First-principles data

## TaIr in Cmcm
DFT (PBEsol) results
density of states within about 0.2 eV of the Fermi level: 0.599 states/eV per atom
mean Fermi velocity: 4.207 10⁵ m/s
shear modulus (Hill average): 95.13 GPa
Young's modulus (Hill average): 256.5 GPa
Drude plasma energy (mean over directions): 4.619 eV
resistivity times mean free path, ρλ (mean over directions): 11.68 10⁻¹⁶ Ω m²

## tetragonal Mo1 Pd1 Zr2 in P4/mmm, No. 123, same cell size and shape as Ti2MoPd
HISS results
density of states within about 0.2 eV of the Fermi level: 0.393 states/eV per atom
mean Fermi velocity: 4.184 10⁵ m/s